First-principles data

formula  symmetry  theory  remark  result
Au3InSnBi  R3  PET-OMAD-S (machine-learned potential)  -  G_Hill 9.53 GPa; aggregate Young's modulus Y (VRH) 27.54 GPa; C11 92.54 GPa; C12 77.74 GPa; C13 75.99 GPa; C33 117.8 GPa
ordered PbSnAs0.5Sb1.5  C2/m  PET-OMAD-S (machine-learned potential)  -  G_Hill 21.47 GPa; aggregate Young's modulus Y (VRH) 56.85 GPa; VRH Poisson's ratio 0.324; polycrystalline longitudinal elastic wave velocity vl 3.196 km/s; transverse wave speed cT in a polycrystalline solid 1.631 km/s; elastic Debye temperature θD 179.0 K
Ga4NbSe8  C2/m  SevenNet-0 (machine-learned potential)  -  G_Hill 13.33 GPa; aggregate Young's modulus Y (VRH) 35.45 GPa; VRH Poisson's ratio 0.330; polycrystalline longitudinal elastic wave velocity vl 3.225 km/s; transverse wave speed cT in a polycrystalline solid 1.624 km/s; elastic Debye temperature θD 184.5 K
MnRhNiAl  Pmmm  SevenNet-0 (machine-learned potential)  doubtful: it relaxed to a cell whose proportions differ from the given one's by over 8%  G_Hill 39.91 GPa; aggregate Young's modulus Y (VRH) 110.2 GPa; VRH Poisson's ratio 0.381; polycrystalline longitudinal elastic wave velocity vl 5.219 km/s; transverse wave speed cT in a polycrystalline solid 2.289 km/s; elastic Debye temperature θD 325.0 K
GaAl3P3As  P3m1  r²SCAN  -  G_Hill 49.99 GPa; aggregate Young's modulus Y (VRH) 125.6 GPa; C11 159.6 GPa; C12 56.64 GPa; C13 39.25 GPa
TaIrCuAl5  P3m1  PET-OMat-S (machine-learned potential)  -  G_Hill 49.29 GPa; aggregate Young's modulus Y (VRH) 131.2 GPa; C11 192.2 GPa; C12 96.66 GPa; C13 95.83 GPa; C33 206.1 GPa
C6H10Cl4N4Ni  P-1  rVV10  -  G_Hill 6.30 GPa; aggregate Young's modulus Y (VRH) 16.60 GPa; VRH Poisson's ratio 0.318
La6CoSn2  P-62m  PET-OMat-S (machine-learned potential)  -  G_Hill 11.67 GPa; aggregate Young's modulus Y (VRH) 32.01 GPa; C11 60.07 GPa; C12 28.75 GPa; C13 36.41 GPa; C33 49.51 GPa
ordered PbS0.2Se0.8  C2/m  PET-MAD-S 1.6 (machine-learned potential)  -  G_Hill 23.08 GPa; aggregate Young's modulus Y (VRH) 59.87 GPa; VRH Poisson's ratio 0.297; polycrystalline longitudinal elastic wave velocity vl 3.176 km/s; transverse wave speed cT in a polycrystalline solid 1.706 km/s; elastic Debye temperature θD 184.6 K
ordered NaSr0.5Ca0.5MgSiN3  C2  MACE-MPA-0+D3(BJ) (machine-learned potential)  -  G_Hill 61.49 GPa; aggregate Young's modulus Y (VRH) 155.8 GPa; VRH Poisson's ratio 0.267; polycrystalline longitudinal elastic wave velocity vl 7.535 km/s; transverse wave speed cT in a polycrystalline solid 4.248 km/s; elastic Debye temperature θD 604.3 K
Sc2Ir4SnGe  P4/nmm  PET-OMat-S (machine-learned potential)  -  G_Hill 75.71 GPa; aggregate Young's modulus Y (VRH) 199.7 GPa; C11 250.1 GPa; C12 156.6 GPa; C13 145.9 GPa; C33 255.1 GPa
Gd2CoAl4Si2  I4/mmm  MACE-MPA-0 (machine-learned potential)  -  G_Hill 61.41 GPa; aggregate Young's modulus Y (VRH) 151.7 GPa; C11 170.5 GPa; C12 57.71 GPa; C13 52.40 GPa; C33 193.8 GPa